DFT results

Sr₂MgPt₂ [Immm], (001) surface by r²SCAN => work function 2.37 eV
Zr₃Se [P4₂/n], (231) surface by r²SCAN => work function 3.53 eV